Simulation summary

We ran r²SCAN on an O_N-V_N pair in AlN (defect charge -2, Cs point symmetry) and found that its mean distance from O to 2 Al neighbours (for the defect's O) is 1.808 Å and its net spin moment is 0 μB.